Crystal; System; Theory; Remark; Outward kinetic energy left to the MoBr once it has escaped (estimated after a recoil of 9.467 eV) [eV]; Outward kinetic energy left to the MoBr once it has escaped (estimated after a recoil of 9.988 eV) [eV]; Outward kinetic energy left to the MoBr once it has escaped (estimated after a recoil of 11.92 eV) [eV]
initially bare Mo(110), then modified (added Br: 1.2 per nm²); recoil ejection of MoBr from the surface, kick along the outward normal to the group MoBr as a whole with ligands that it shared with its neighbours, which has 10 Mo-Mo and 2 Br-Mo bonds to the surface and whose Mo lies 2.09 Å below the highest atom, 0.84 nm² cell at 0 K; r²SCAN molecular dynamics; not checked against measurements; 0.04; 0.53; 2.60